DFT results

Calculations on an ultrathin sheet of Sn2InSbTe5 (space group Cmc2_1, #36) (1L nanosheet) with r2SCAN+rVV10 (remark: doubtful: it includes the strain energy of another functional's geometry) yield a formation energy of -0.1 eV/atom.

Calculations on Zn2CdHgSe4 (space group I-42m, #121) with DFT-PBEsol yield a formation energy of -0.5 eV/atom.

Calculations on Bi5Sb7 (space group Cm, #8) with PBEsol+D3(BJ) (remark: doubtful: it includes the strain energy of another functional's geometry) yield a formation energy of 0.1 eV/atom.

With r2SCAN+SOC, we obtain for Y5SbBi4 (space group Immm, #71) (remark: doubtful: it includes the strain energy of another functional's geometry) a formation energy of -1.2 eV/atom.

With r2SCAN+rVV10, we obtain for Ca2Hf3O8 (space group C2/m, #12) (remark: doubtful: it includes the strain energy of another functional's geometry) a formation energy of -3.8 eV/atom.

Calculations on Cr4AgZnS8 (space group F-43m, #216) with PET-OMat-S (machine-learned potential) yield a formation energy of -0.7 eV/atom.

With rVV10, we obtain for ZrVSnSe6 (space group Cm, #8) a formation energy of -0.7 eV/atom.

Calculations on ScHfRhZn (space group P4mm, #99) with optPBE-vdW (remark: doubtful: it includes the strain energy of another functional's geometry) yield a formation energy of -0.6 eV/atom.

Calculations on Pt3Cu2 (space group P-3m1, #164) with DFT-PBEsol yield a formation energy of -0.1 eV/atom.

With DFT-PBEsol, we obtain for K2HgCl4 (space group C2/m, #12) a formation energy of -1.4 eV/atom.

Calculations on Hf2AuSi2 (space group P4/mbm, #127) with DFT (LDA) (remark: doubtful: it includes the strain energy of another functional's geometry) yield a formation energy of -0.7 eV/atom.

With DFT-PBEsol, we obtain for Rb2PtH6 (space group Fm-3m, #225) a formation energy of -0.4 eV/atom.